A (100) slab of Ge$_{3}$Sn in P2/m (H-capped slab of thickness 20.5 Å) was studied in WC (remark: doubtful: a label or description may not fit the structure that was computed), where its E$_{vac}$ − E$_{F}$ equals 4.19 eV.
Within r2SCAN, Au3Cu13 in Amm2 is found to have a lattice parameter a of 7.250 angstrom, a lattice parameter b of 7.450 angstrom and a c-axis lattice parameter of 7.518 angstrom.
Within HISS, F$_{2}$MnO$_{6}$S$_{2}$ in P$\bar{3}$ is found to have an electron band mass of 0.58 m_e.
A (111) slab of AuCu3-type In$_{3}$Yb (thickness t = 5.3 Å) was studied in LDA (remark: doubtful: it includes the strain energy of another functional's geometry), where its surface energy σ equals 0.76 J/m^2.
Within PET-OMat-S (machine-learned potential), the (100) surface of rutile CrO2 in P42/mnm (6.6 Å film) is found to have a surface energy σ of 1.23 J/m^2.
A neutral Zr vacancy (site 3 of 8) in Zr7As4 in P-1 (44-atom cell) was studied in r²SCAN+SOC, where its density of states within about 0.4 eV of the Fermi energy equals 0.629 states/eV per atom.
Within HSE06, $\mathrm{Cd_{Si}}$ in Si$_{3}$Y$_{5}$ in P6$_{3}$/mcm (1 of 18 replaced) is found to have a density of states within about 0.4 eV of the Fermi energy of 0.472 states/eV per atom.
$\mathrm{Nb_{Ta}}$ in NiRhTaZn in I$\bar{4}$m2 (1 of 8 replaced) was studied in r²SCAN+SOC (remark: doubtful: it includes the strain energy of another functional's geometry), where its energy of substitution equals 0.13 eV.
Cu$_{3}$Pd$_{2}$Y$_{2}$ in C2/m was studied in LDA (remark: doubtful: it includes the strain energy of another functional's geometry), where its formation enthalpy equals -0.46 eV per atom.
Within r2SCAN, As$_{5}$Sc$_{6}$Se in C2/m is found to have a cell volume per atom of 20.5 Å3/atom.
Within PBEsol, neutral $\mathrm{V_{Sb}}$ in GeSb$_{2}$Te$_{4}$ in R$\bar{3}$m (28 atoms per supercell) is found to have a density of states within about 0.4 eV of the Fermi energy of 0.508 states/eV per atom.
Within vdW-DF-C09, Bi$_{2}$BrI$_{3}$La$_{2}$O$_{4}$ in I4mm is found to have a reciprocal of the direction-averaged inverse hole effective mass of 1.262 m_e.
Within r2SCAN, a neutral Ti-on-Nb antisite in TiNbC2 in P4/mmm (32-atom cell) is found to have an avg. 1NN radial relaxation around the defect (+ outward, − inward) of -0.019 angstrom and a maximum change in position of a host atom of 0.022 angstrom.
Ge$_{3}$MoSi$_{3}$W$_{2}$ in Amm2 was studied in PET-OMAD-S (machine-learned potential), where its cell volume per atom equals 14.1 Å3/atom.
A (100) slab of Cd$_{2}$STe in Pmn2$_{1}$ (thickness t = 10.9 Å) was studied in r²SCAN+D3(BJ), where its surface energy σ equals 0.43 J/m^2.
Within HSE06, a (010) film of BaSr2FeO5 (about 12 Å thick (on the ordered crystal's own axes)) is found to have a maximum local spin moment of 3.850 Bohr magnetons.